ωB97M-V//ωB97X-D3(BJ) predicts that gaseous CrO2Br (name: bromodioxochromium) has a Cr 3d share of the extra electron's orbital in the relaxed anion of 52 %, a O 2p share of the extra electron's orbital in the relaxed anion of 30 %, a Br 4p share of the extra electron's orbital in the relaxed anion of 12 %, a share of the extra electron's orbital in the relaxed anion that lies outside the free atoms' occupied shells of 5 % and a root-mean-square radius of the extra electron's orbital in the relaxed anion of 1.5 Å. ωB97M-V//ωB97X-D3(BJ) predicts that gaseous CrO2F (name: fluorodioxochromium) has a Cr 3d share of the extra electron's orbital in the relaxed anion of 54 %, a O 2p share of the extra electron's orbital in the relaxed anion of 32 %, a F 2p share of the extra electron's orbital in the relaxed anion of 7 %, a share of the extra electron's orbital in the relaxed anion that lies outside the free atoms' occupied shells of 6 % and a root-mean-square radius of the extra electron's orbital in the relaxed anion of 1.3 Å. ωB97M-V//ωB97X-D3(BJ) predicts that gaseous CrMe2 (name: dimethylchromium) has a Cr 3d share of the extra electron's orbital in the relaxed anion of 54 %, a Cr 4s share of the extra electron's orbital in the relaxed anion of 42 % and a root-mean-square radius of the extra electron's orbital in the relaxed anion of 1.7 Å. ωB97M-V//ωB97X-D3(BJ) predicts that gaseous CrO2I2 (name: diiododioxochromium) has a Cr 3d share of the extra electron's orbital in the relaxed anion of 60 %, a I 5p share of the extra electron's orbital in the relaxed anion of 20 %, a O 2p share of the extra electron's orbital in the relaxed anion of 16 %, a share of the extra electron's orbital in the relaxed anion that lies outside the free atoms' occupied shells of 4 % and a root-mean-square radius of the extra electron's orbital in the relaxed anion of 1.6 Å.